Simulation summary

PBE0-D3(BJ)//ωB97X-D3(BJ) predicts that the gas-phase dissociative ionization e⁻ + AlMe2(OCH2CF3) → AlMe2⁺ + OCH2CF3 + 2 e⁻ (remark: not checked against measurements) has a thermochemical threshold energy at 0 K of 11.10 eV.

ωB97M-V//ωB97X-D3(BJ) predicts that the gas-phase dissociative electron attachment e⁻ + Si(vinyl)F3 → Si(vinyl)F2 + F⁻ (remark: not checked against measurements) has a thermochemical threshold energy at 0 K of 3.70 eV.

r²SCAN-D4//ωB97X-D3(BJ) predicts that the gas-phase dissociative electron attachment e⁻ + InMe(NH2)2 → In(NH2)2 + CH3⁻ (remark: not checked against measurements) has a thermochemical threshold energy at 0 K of 2.53 eV.

ωB97M-V//ωB97X-D3(BJ) predicts that the gas-phase dissociative electron attachment e⁻ + InMeI2 → InI2 + CH3⁻ (remark: not checked against measurements) has a thermochemical threshold energy at 0 K of 2.49 eV.

B2GP-PLYP-D3(BJ)//ωB97X-D3(BJ) gives the gas-phase electron-impact dissociative ionization SiH(NH2)2 + e⁻ → H⁺ + Si(NH2)2 + 2e⁻ (remark: not checked against measurements) a thermochemical threshold energy at 0 K of 15.27 eV.

r²SCAN-D4//ωB97X-D3(BJ) predicts that the gas-phase DEA channel ScH2(NH2) + e⁻ → ScH2⁻ + NH2 (remark: not checked against measurements) has a thermochemical threshold energy at 0 K of 3.42 eV.

PBE0-D3(BJ)//ωB97X-D3(BJ) predicts that the neutral O loss channel in DEA to gaseous SeO2(OH)2 leaving SeO(OH)2⁻ as a loosely bound complex (remark: not checked against measurements) has a thermochemical threshold energy at 0 K of 0.61 eV.

ωB97M-V//ωB97X-D3(BJ) predicts that the gas-phase dissociative electron attachment e⁻ + Mo(NtBu)Me → MoMe + NtBu⁻ (remark: not checked against measurements) has a thermochemical threshold energy at 0 K of 3.84 eV.

r²SCAN-D4//ωB97X-D3(BJ) predicts that the gas-phase ion-pair formation e⁻ + Ni(NMe2) → Ni⁺ + NMe2⁻ + e⁻ (remark: not checked against measurements; the double hybrid and the other functionals disagree) has a thermochemical threshold energy at 0 K of 10.23 eV.

B2GP-PLYP-D3(BJ)//ωB97X-D3(BJ) gives the gas-phase dissociative electron attachment e⁻ + Nb(NtBu)Br → NbBr + NtBu⁻ (remark: not checked against measurements) a thermochemical threshold energy at 0 K of 5.57 eV.

PBE0-D3(BJ)//ωB97X-D3(BJ) predicts that the gas-phase dissociative electron attachment e⁻ + Ru(allyl)2(CO)2 → Ru(allyl)(CO)2⁻ + allyl (remark: not checked against measurements) has a thermochemical threshold energy at 0 K of 0.62 eV.

ωB97M-V//ωB97X-D3(BJ) predicts that the gas-phase dissociative electron attachment e⁻ + SiBr(OMe)3 → Si(OMe)3 + Br⁻ (remark: not checked against measurements) has a thermochemical threshold energy at 0 K of 1.21 eV.

CCSD(T)//ωB97X-D3(BJ) gives the gas-phase dissociative ionization e⁻ + SnH2(iPr) → SnH(iPr)⁺ + H + 2 e⁻ (remark: not checked against measurements) a thermochemical threshold energy at 0 K of 9.72 eV.

CCSD(T)//ωB97X-D3(BJ) gives the gas-phase ion-pair formation e⁻ + SeCl(OMe) → SeCl⁻ + OCH3⁺ (rearranged) + e⁻ (remark: not checked against measurements) a thermochemical threshold energy at 0 K of 7.10 eV.

r²SCAN-D4//ωB97X-D3(BJ) gives the gas-phase dissociative ionization e⁻ + SiMe3(OtBu) → SiMe3⁺ + OtBu + 2 e⁻ (remark: not checked against measurements) a thermochemical threshold energy at 0 K of 11.02 eV.

r²SCAN-D4//ωB97X-D3(BJ) predicts that the gas-phase dissociative electron attachment e⁻ + GeMe3(OCH2CF3) → GeMe3 + OCH2CF3⁻ (remark: not checked against measurements) has a thermochemical threshold energy at 0 K of 1.57 eV.